First-principles data

compound; system; method; remark; r‡(Mo–O) for the reacting atoms [Å]; r‡(Mo–C) for the reacting atoms [Å]
amorphous Al2O3 surface bearing 7.2 OH groups per nm²; "reaction [C2H5O]* + Mo(CO)6 → [C2H5O]Mo(CO)5* + CO at a full inhibitor layer of ethanol (bound by EtOH + OH* → C2H5O* + H2O; 5.4 per nm²), less one molecule per cell,, 1.11 nm² cell"; r²SCAN+rVV10; "one patch of a glass that a learned potential made; the slab has a lower form"; 2.77; 3.05